Computed values

## conversion of adsorbed HfNI₃ and adsorbed hydrogen into adsorbed HfNI₂ and adsorbed HI on Hf/N-terminated HfN(100)
harmonic transition-state theory on rev-vdW-DF2 results
remark: this method missed its lab check on barriers; freeing the products takes more than this barrier; a much lower path may exist; the path's real top is probably higher; only an estimate, as no saddle converged; a reactant or product has no intact minimum
log10 of the site-normalized forward rate constant in s⁻¹ at unit coverages, 200 °C: -13.0
log10 of the site-normalized forward rate constant in s⁻¹ at unit coverages, 300 °C: -8.5
log10 of the site-normalized forward rate constant in s⁻¹ at unit coverages, 400 °C: -5.3

## surface reaction CCHCHCHCO_ads → CCHCHCHC_ads + O_ads on single-crystal Pt(111)
harmonic transition-state theory on rev-vdW-DF2 results
remark: this method missed its lab check on barriers
log₁₀ of the forward rate constant k_f (s⁻¹) at 200 °C: -10.4
log₁₀ of the forward rate constant k_f (s⁻¹) at 300 °C: -6.3
log₁₀ of the forward rate constant k_f (s⁻¹) at 400 °C: -3.4
log10 of the reverse rate constant in s⁻¹ at 300 °C, per site at unit coverages: -1.5

## surface decomposition of CH₃O* to HCHO* + H* on the Al termination of NiAl(100)
harmonic transition-state theory on optB88-vdW//rev-vdW-DF2 results
remark: the same calculation in rev-vdW-DF2 missed its lab check on barriers
log₁₀ of the forward rate constant k_f (s⁻¹) at 200 °C: -0.7
log₁₀ of the forward rate constant k_f (s⁻¹) at 300 °C: 1.6
log₁₀ of the forward rate constant k_f (s⁻¹) at 400 °C: 3.3
log10 of the reverse rate constant in s⁻¹ at 300 °C, per site at unit coverages: 0.0

## reaction ScCp2* → Sc(Cp)* + (Cp)* on Sc/Si-terminated ScSi(010) (axes c < a < b)
harmonic transition-state theory on r2SCAN+rVV10//rev-vdW-DF2 results
remark: the same calculation in rev-vdW-DF2 missed its lab check on barriers; DFT didn't follow the whole path
log₁₀ of the forward rate constant k_f (s⁻¹) at 200 °C: 0.7
log₁₀ of the forward rate constant k_f (s⁻¹) at 300 °C: 3.1
log₁₀ of the forward rate constant k_f (s⁻¹) at 400 °C: 4.7
log10 of the reverse rate constant in s⁻¹ at 300 °C, per site at unit coverages: 9.4

## CH₃OH* dissociating to CH₃* + OH* on Al/Cu-terminated θ-CuAl₂ (101)
harmonic transition-state theory on optB88-vdW//rev-vdW-DF2 results
remark: the same calculation in rev-vdW-DF2 missed its lab check on barriers
log₁₀ of the forward rate constant k_f (s⁻¹) at 200 °C: 2.1
log₁₀ of the forward rate constant k_f (s⁻¹) at 300 °C: 4.0
log₁₀ of the forward rate constant k_f (s⁻¹) at 400 °C: 5.3
log10 of the reverse rate constant in s⁻¹ at 300 °C, per site at unit coverages: -9.8
log₁₀ of the surface reaction probability per collision from the gas phase at 300 °C: -6.0

## reaction Ru(cyclo[CH2CHCHCHCHCH])* → Ru* + cyclo[CH2CHCHCHCHCH]* on Ru/Si-terminated CsCl-type RuSi(110) precovered with 14.4 Si per nm², A = 0.97 nm²
harmonic transition-state theory on r2SCAN+rVV10//rev-vdW-DF2 results
remark: the same calculation in rev-vdW-DF2 missed its lab check on clean surfaces' barriers; only an estimate, as no saddle converged
log₁₀ of the forward rate constant k_f (s⁻¹) at 200 °C: -11.5
log₁₀ of the forward rate constant k_f (s⁻¹) at 300 °C: -7.0
log₁₀ of the forward rate constant k_f (s⁻¹) at 400 °C: -3.8
log10 of the reverse rate constant in s⁻¹ at 300 °C, per site at unit coverages: -5.6

## reaction RuCp2* → Ru(cyclo[CCHCHCHCH])(Cp)* + H* on Ru(10-15) precovered with 8.9 CO per nm², A = 1.69 nm²
harmonic transition-state theory on optB88-vdW//rev-vdW-DF2 results
remark: the same calculation in rev-vdW-DF2 missed its lab check on clean surfaces' barriers; an adsorbate's ring lies on the surface, and has nearly left its metal; may be too fast, as any rise to the separated fragments isn't counted
log₁₀ of the forward rate constant k_f (s⁻¹) at 200 °C: 2.6
log₁₀ of the forward rate constant k_f (s⁻¹) at 300 °C: 4.5
log₁₀ of the forward rate constant k_f (s⁻¹) at 400 °C: 5.8

## the reaction BH3* → BH2* + H* on Rh(111) precovered with 1.3 hfac per nm², 1.57 nm² cell, hfac: hexafluoroacetylacetonate
harmonic transition-state theory on rev-vdW-DF2 results
remark: this method missed its lab check on clean surfaces' barriers
log₁₀ of the forward rate constant k_f (s⁻¹) at 200 °C: 12.7
log₁₀ of the forward rate constant k_f (s⁻¹) at 300 °C: 12.9
log₁₀ of the forward rate constant k_f (s⁻¹) at 400 °C: 13.1
log10 of the reverse rate constant in s⁻¹ at 300 °C, per site at unit coverages: 11.6

## the reaction CH2CHCCH* → CHCHCCH* + H* on Mo/Si-terminated tetragonal MoSi2(110)
harmonic transition-state theory on optB88-vdW//rev-vdW-DF2 results
remark: the same calculation in rev-vdW-DF2 missed its lab check on barriers
log₁₀ of the forward rate constant k_f (s⁻¹) at 200 °C: 8.0
log₁₀ of the forward rate constant k_f (s⁻¹) at 300 °C: 9.0
log₁₀ of the forward rate constant k_f (s⁻¹) at 400 °C: 9.7
log10 of the reverse rate constant in s⁻¹ at 300 °C, per site at unit coverages: 8.5
log₁₀ of the surface reaction probability per collision from the gas phase at 300 °C: 0.0

## cyclo[CH(SiI₂)CHCHCHCH]* → Cp(ads) + SiI₂* on the Si-terminated (110) surface of Mo₅Si₃
harmonic transition-state theory on rev-vdW-DF2 results
remark: this method missed its lab check on barriers
log₁₀ of the forward rate constant k_f (s⁻¹) at 200 °C: 3.9
log₁₀ of the forward rate constant k_f (s⁻¹) at 300 °C: 5.6
log₁₀ of the forward rate constant k_f (s⁻¹) at 400 °C: 6.8
log10 of the reverse rate constant in s⁻¹ at 300 °C, per site at unit coverages: 7.0

## SiH₂I₂* scission to SiH₂I* + I* over Ni-terminated δ-phase Ni₂Si (100) (lattice axes b < a < c) carrying 5.7 preadsorbed CO per nm², A = 1.05 nm²
harmonic transition-state theory on rev-vdW-DF2 results
remark: this method missed its lab check on clean surfaces' barriers; the layer rearranges into a higher form than its reference, and a lower one may exist; it may split as it lands
log₁₀ of the forward rate constant k_f (s⁻¹) at 200 °C: 7.4
log₁₀ of the forward rate constant k_f (s⁻¹) at 300 °C: 8.3
log₁₀ of the forward rate constant k_f (s⁻¹) at 400 °C: 9.0

## reaction AlH(acac)* → Al(acac)* + H* on Al/Ru-terminated RuAl(110), acac: acetylacetonate
harmonic transition-state theory on r2SCAN+rVV10//rev-vdW-DF2 results
remark: the same calculation in rev-vdW-DF2 missed its lab check on barriers; the slab's lower magnetic state isn't used
log₁₀ of the forward rate constant k_f (s⁻¹) at 200 °C: 11.1
log₁₀ of the forward rate constant k_f (s⁻¹) at 300 °C: 11.5
log₁₀ of the forward rate constant k_f (s⁻¹) at 400 °C: 11.9

## bond-breaking step MoF₅* → MoF₄* + fluorine adatom on molybdenum (110) with a preadsorbed CH₃ density of 7.1 nm⁻², A = 1.12 nm²
harmonic transition-state theory on r2SCAN+rVV10//rev-vdW-DF2 results
remark: the same calculation in rev-vdW-DF2 missed its lab check on clean surfaces' barriers; the layer rearranges into a higher form than its reference, and a lower one may exist; the barrier may be too high, as the path starts above the reactants' lowest state; may be too fast, as any rise to the separated fragments isn't counted
log₁₀ of the forward rate constant k_f (s⁻¹) at 200 °C: 6.9
log₁₀ of the forward rate constant k_f (s⁻¹) at 300 °C: 8.0
log₁₀ of the forward rate constant k_f (s⁻¹) at 400 °C: 8.7

## the reaction SiHCl3* → SiHCl2* + Cl* on Ni/Si-terminated NiSi(111) precovered with 2.6 PF3 per nm², 1.16 nm² cell
harmonic transition-state theory on optB88-vdW//rev-vdW-DF2 results
remark: the same calculation in rev-vdW-DF2 missed its lab check on clean surfaces' barriers; the layer rearranges into a higher form than its reference, and a lower one may exist; the saddle is mainly another motion than the bond's breaking
log₁₀ of the forward rate constant k_f (s⁻¹) at 200 °C: 4.2
log₁₀ of the forward rate constant k_f (s⁻¹) at 300 °C: 5.5
log₁₀ of the forward rate constant k_f (s⁻¹) at 400 °C: 6.5
log10 of the reverse rate constant in s⁻¹ at 300 °C, per site at unit coverages: -5.4
log10 of the reactive sticking probability at 300 °C, assuming no blocking by the layer: -6.4

## conversion of cyclo[C(CF₃)CHC(CF₃)OSiO]* into SiOC(CF₃)(CHC(CF₃)(O))* on iridium(111)
harmonic transition-state theory on RPBE//rev-vdW-DF2 results
log₁₀ of the forward rate constant k_f (s⁻¹) at 200 °C: 3.8
log₁₀ of the forward rate constant k_f (s⁻¹) at 300 °C: 5.3
log₁₀ of the forward rate constant k_f (s⁻¹) at 400 °C: 6.3
log10 of the reverse rate constant in s⁻¹ at 300 °C: 10.7

## Ta(CH₃O)₄(NH₂)* isomerization to Ta(CH₃OH)(CH₃O)₃(NH)* on ε-TaN(10-11) (N termination)
harmonic transition-state theory on rev-vdW-DF2 results
remark: this method missed its lab check on barriers; a bond is so stretched that an adsorbate may be little more than its pieces
log₁₀ of the forward rate constant k_f (s⁻¹) at 200 °C: -0.1
log₁₀ of the forward rate constant k_f (s⁻¹) at 300 °C: 2.0
log₁₀ of the forward rate constant k_f (s⁻¹) at 400 °C: 3.6

## CH₃CHCHC(CH₃)O* → CH₃CCHC(CH₃)O* + H* step on the (001) face of Al/Cu-terminated η2-CuAl, indexed with b < c < a
harmonic transition-state theory on r2SCAN+rVV10//rev-vdW-DF2 results
remark: the same calculation in rev-vdW-DF2 missed its lab check on barriers
log₁₀ of the forward rate constant k_f (s⁻¹) at 200 °C: -1.7
log₁₀ of the forward rate constant k_f (s⁻¹) at 300 °C: 1.0
log₁₀ of the forward rate constant k_f (s⁻¹) at 400 °C: 3.0
log10 of the reverse rate constant in s⁻¹ at 300 °C, per site at unit coverages: 8.5
log₁₀ of the surface reaction probability per collision from the gas phase at 300 °C: 0.0

## reaction ZrCpCl3* → Zr(cyclo[CCHCHCHCH])Cl3* + H* on Si-terminated ZrSi2(021) (axes c < a < b)
harmonic transition-state theory on rev-vdW-DF2 results
remark: this method missed its lab check on barriers; the barrier may be too low, as DFT didn't follow the whole path
log₁₀ of the forward rate constant k_f (s⁻¹) at 200 °C: 1.3
log₁₀ of the forward rate constant k_f (s⁻¹) at 300 °C: 3.3
log₁₀ of the forward rate constant k_f (s⁻¹) at 400 °C: 4.7
log10 of the reverse rate constant in s⁻¹ at 300 °C, per site at unit coverages: 0.4
log₁₀ of the surface reaction probability per collision from the gas phase at 300 °C: -2.0

## dissociation of adsorbed CHOH into adsorbed CH and OH on Si/Ti-terminated C54-TiSi₂(131) (axis setting a < b < c)
harmonic transition-state theory on optB88-vdW//rev-vdW-DF2 results
remark: the same calculation in rev-vdW-DF2 missed its lab check on barriers
log₁₀ of the forward rate constant k_f (s⁻¹) at 200 °C: 11.7
log₁₀ of the forward rate constant k_f (s⁻¹) at 300 °C: 12.0
log₁₀ of the forward rate constant k_f (s⁻¹) at 400 °C: 12.2
log10 of the reverse rate constant in s⁻¹ at 300 °C, per site at unit coverages: -5.5

## the reaction Ni(acac)* + H* → Ni* + Hacac* on Al-terminated Ni2Al3(10-11), Hacac: acetylacetone (enol), acac: acetylacetonate
harmonic transition-state theory on RPBE//rev-vdW-DF2 results
remark: the barrier may be far too high, as the path may not begin at the reactant's lowest pose; only an estimate, as no saddle converged
log10 of the site-normalized forward rate constant in s⁻¹ at unit coverages, 200 °C: -8.8
log10 of the site-normalized forward rate constant in s⁻¹ at unit coverages, 300 °C: -5.0
log10 of the site-normalized forward rate constant in s⁻¹ at unit coverages, 400 °C: -2.3
log10 of the reverse rate constant in s⁻¹ at 300 °C, per site at unit coverages: 3.2

## Cl transfer to the surface (Al(CH₃)₂Cl* → Al(CH₃)₂* + Cl*) on the Al-terminated Al₃Ta(110) slab with a preadsorbed C layer of 8.6 atoms nm⁻², A = 1.4 nm²
harmonic transition-state theory on optB88-vdW//rev-vdW-DF2 results
remark: the same calculation in rev-vdW-DF2 missed its lab check on clean surfaces' barriers; the surface itself rearranges; an adsorbed state may be short-lived; it may split as it lands; the layer has a lower arrangement that the search missed; may include a further rebuilding of the surface; further bonds break past the saddle
log₁₀ of the forward rate constant k_f (s⁻¹) at 200 °C: 7.8
log₁₀ of the forward rate constant k_f (s⁻¹) at 300 °C: 8.7
log₁₀ of the forward rate constant k_f (s⁻¹) at 400 °C: 9.4

## the reaction SiH3CH3* → CH3* + SiH3* on Si-terminated PtSi(011) (axes b < a < c) precovered with 6.3 Cl per nm², 1.58 nm² cell
harmonic transition-state theory on RPBE//rev-vdW-DF2 results
remark: the surface itself rearranges; only an estimate, as no saddle converged; the reactant is unbound in this method, so this means little
log₁₀ of the forward rate constant k_f (s⁻¹) at 200 °C: -21.1
log₁₀ of the forward rate constant k_f (s⁻¹) at 300 °C: -15.7
log₁₀ of the forward rate constant k_f (s⁻¹) at 400 °C: -11.9

## the reaction SiH3Cl* → SiH2Cl* + H* on Si-terminated CoSi2(111) precovered with 2.7 Me-amd per nm², 1.49 nm² cell, Me-amd: N,N'-dimethylacetamidinate
harmonic transition-state theory on optB88-vdW//rev-vdW-DF2 results
remark: the same calculation in rev-vdW-DF2 missed its lab check on clean surfaces' barriers; the layer has a lower arrangement that the search missed; DFT didn't follow the whole path
log₁₀ of the forward rate constant k_f (s⁻¹) at 200 °C: 9.6
log₁₀ of the forward rate constant k_f (s⁻¹) at 300 °C: 10.1
log₁₀ of the forward rate constant k_f (s⁻¹) at 400 °C: 10.4

## surface reaction Co(CH₂CHCH₂)(CO)₃_ads → Co(CO)₃_ads + CH₂CHCH₂_ads over Co(0001)
harmonic transition-state theory on r2SCAN+rVV10//rev-vdW-DF2 results
remark: the same calculation in rev-vdW-DF2 missed its lab check on barriers; a ligand is bound by another atom than usual; its magnetic state may differ from rev-vdW-DF2's; it probably has a faster way to split
log₁₀ of the forward rate constant k_f (s⁻¹) at 200 °C: 12.3
log₁₀ of the forward rate constant k_f (s⁻¹) at 300 °C: 12.5
log₁₀ of the forward rate constant k_f (s⁻¹) at 400 °C: 12.7
log10 of the reverse rate constant in s⁻¹ at 300 °C, per site at unit coverages: 3.6

## splitting of surface-bound Al(CH₃)₂Cl into surface-bound Al(CH₃)₂ and Cl on the Al/Sc-terminated (111) face of Al₃Sc already carrying 10.3 adsorbed scandium atoms per square nanometer, A = 1.16 nm²
harmonic transition-state theory on optB88-vdW//rev-vdW-DF2 results
remark: the same calculation in rev-vdW-DF2 missed its lab check on clean surfaces' barriers; the surface itself rearranges; the program warned about an electronic state; an adsorbed state may be short-lived; it may split as it lands; no saddle was found on the path; may be too fast, as any rise to the separated fragments isn't counted
log₁₀ of the forward rate constant k_f (s⁻¹) at 200 °C: 12.4
log₁₀ of the forward rate constant k_f (s⁻¹) at 300 °C: 12.7
log₁₀ of the forward rate constant k_f (s⁻¹) at 400 °C: 13.0

## CHNH₂(ads) → CHNH(ads) + H(ads) on Al-terminated D023-ZrAl₃(110)
harmonic transition-state theory on r2SCAN+rVV10//rev-vdW-DF2 results
remark: the same calculation in rev-vdW-DF2 missed its lab check on barriers
log₁₀ of the forward rate constant k_f (s⁻¹) at 200 °C: 3.3
log₁₀ of the forward rate constant k_f (s⁻¹) at 300 °C: 5.0
log₁₀ of the forward rate constant k_f (s⁻¹) at 400 °C: 6.1
log10 of the reverse rate constant in s⁻¹ at 300 °C, per site at unit coverages: -0.7

## reaction Hf(N(CH3)2)3(Cp)* + H* → Hf(N(CH3)2)2(Cp)* + HN(CH3)2* on Si-terminated HfSi(210) (axes b < c < a)
harmonic transition-state theory on optB88-vdW//rev-vdW-DF2 results
remark: the same calculation in rev-vdW-DF2 missed its lab check on barriers; only an estimate, as no saddle converged
log10 of the site-normalized forward rate constant in s⁻¹ at unit coverages, 200 °C: -6.3
log10 of the site-normalized forward rate constant in s⁻¹ at unit coverages, 300 °C: -3.1
log10 of the site-normalized forward rate constant in s⁻¹ at unit coverages, 400 °C: -0.9
log10 of the reverse rate constant in s⁻¹ at 300 °C, per site at unit coverages: -16.6

## Mo(NH₃)P(PF₃)₄(ad) → Mo(NH₃)(PF₃)₄(ad) + P(ad) on β-Mo₂N(001) (Mo/N-terminated)
harmonic transition-state theory on optB88-vdW//rev-vdW-DF2 results
remark: the same calculation in rev-vdW-DF2 missed its lab check on barriers
log₁₀ of the forward rate constant k_f (s⁻¹) at 200 °C: 4.1
log₁₀ of the forward rate constant k_f (s⁻¹) at 300 °C: 5.6
log₁₀ of the forward rate constant k_f (s⁻¹) at 400 °C: 6.7
log10 of the reverse rate constant in s⁻¹ at 300 °C, per site at unit coverages: 4.2